HSE06 + spin-orbit coupling gives free holes in TlSe-type InGaTe2 a highest power factor over relaxation time (with a coefficient of at least 100 microvolt per K, 900 K) of 15 ×10¹⁰ W/(m K² s).
HSE06 hybrid DFT gives Y2HfO5 (space group C2/c, no. 15) an electronic permittivity of 3.72, a refractive index of 1.93, a birefringence of 0.070, a reflectance below the gap of 0.100 and an electronic polarisability of 12.8 Å³ per formula unit.
r2SCAN meta-GGA predicts that full-Heusler Co2MnAl has a site moments (Co) of 0.85 μB, a site moments (Mn) of 2.86 μB and a site moments (Al) of -0.10 μB.
r2SCAN meta-GGA gives Fe6Si2B (space group P-62m, no. 189) a vibrational free energy (50 K) of 51 meV/atom, a vibrational free energy (100 K) of 50 meV/atom, a vibrational free energy (200 K) of 40 meV/atom, a vibrational free energy (298 K) of 21 meV/atom, a vibrational free energy (600 K) of -77 meV/atom and a vibrational free energy (1000 K) of -263 meV/atom.